Calculated properties

At the r2SCAN level, Mg5PtZn4 in P4/mmm, #123 shows a mass per unit volume of 5.67 g/cm³. At the r2SCAN level, Ba2RuIr3O12 in Cm, #8 shows a mass per unit volume of 7.49 g/cm³. According to r2SCAN, CaMo6S8 in R-3 has a mass per unit volume of 5.17 g/cm³. At the r2SCAN level, AgNb2F11 in Ibam, #72 shows a mass per unit volume of 3.93 g/cm³. At the r2SCAN level, Sr2Pt4Ga3As in P-4m2, #115 shows a mass per unit volume of 10.4 g/cm³. At the r²SCAN+rVV10 level, BiGaSe3 in Ama2, #40 (remark: elastically unstable) shows a mass per unit volume of 5.92 g/cm³. At the r2SCAN level, ordered ZnGa1.5Al3.5 in P2/m, #10 shows a mass per unit volume of 4.41 g/cm³. At the r2SCAN level, SmGa6 in P4/nbm, #125 shows a mass per unit volume of 7.00 g/cm³. At the r2SCAN level, Sr2GaTaO6 in I4/m, #87 shows a mass per unit volume of 7.07 g/cm³. According to r2SCAN, Y2Pd4CuSb3 in P-4m2 has a mass per unit volume of 8.36 g/cm³. According to r2SCAN, YZnGa3 in C2, #5 (remark: elastically unstable) has a mass per unit volume of 6.55 g/cm³. At the r2SCAN level, Y3ZnN in Pnma shows a mass per unit volume of 5.41 g/cm³.